DFT results

monoclinic Fe₉CoPtPd (Pm)
functional: PET-OMat-S (machine-learned potential)
bulk modulus: 163 GPa